Calculated properties

[PBEsol] gadolinium pyrosilicate [#12], +0.75% (100) biaxial strain: largest local magnetic moment (spin contribution) = 6.862 Bohr magnetons, E_strain = 0.791 meV/atom, mean in-plane stress (negative in compression) = 1.268 GPa
[PBEsol+DMFT] ZrMoS3Te [P3m1]: largest paramagnetic-state d-shell local moment at long times = 0.078 Bohr magnetons, instantaneous d-shell moment (maximum over sites) = 1.748 Bohr magnetons, quasiparticle mass enhancement = 1.017